Simulation summary

We ran r²SCAN with hybrid band edges on the amorphous Zr0.7La0.3O1.59N0.18/4H-SiC heterojunction (remark: a learned potential made the glass; this method failed a lab check: barrier for electrons) and found that its conduction-band offset ΔE_c (Zr0.7La0.3O1.59N0.18 minus 4H-SiC) is 0.017 eV. We ran r²SCAN+rVV10 with HSE06 band edges on the orthorhombic Ru4Si3(001)/rock-salt LiF(100) interface (remark: this method failed a lab check: a barrier's change between two metals on one substrate) and found that its electron injection barrier is 6.11 eV and its hole injection barrier is 5.74 eV. We ran r²SCAN+rVV10 with HSE06 band edges on the hexagonal TaB2(10-12)/tetragonal BaTiO3(100) interface (remark: this method failed a lab check: a barrier's change between two metals on one substrate) and found that its electron injection barrier is 0.15 eV and its hole injection barrier is 3.14 eV. We ran r²SCAN+rVV10 with HSE06 band edges on La(001) bonded to BaF2(111) and found that its electron injection barrier is 1.48 eV. We ran r²SCAN+rVV10 with HSE06 band edges on the tetragonal ZrSiSe(001)/monoclinic SrSiO3(11-1) interface (remark: this method failed a lab check: a barrier's change between two metals on one substrate) and found that its electron injection barrier is 2.83 eV and its hole injection barrier is 3.63 eV. We ran r²SCAN with HSE06 band edges on Cr3Ge on diamond(111) (remark: this method failed its lab check) and found that its electron injection barrier is 3.82 eV and its hole injection barrier is 1.48 eV. When the amorphous Ga0.8Zr0.2O1.6/SiGe3 heterojunction is calculated with r²SCAN with hybrid band edges (remark: a learned potential made the glass; this method failed its lab check), the conduction-band offset ΔE_c (Ga0.8Zr0.2O1.6 minus SiGe3) is 0.645 eV and the valence-band offset ΔE_v (barrier for holes from SiGe3 into Ga0.8Zr0.2O1.6) is 3.663 eV. We ran r²SCAN with HSE06 band edges on GdSi2 on Ge(001) (remark: 4f levels left out) and found that its electron injection barrier is 0.27 eV and its hole injection barrier is 0.38 eV.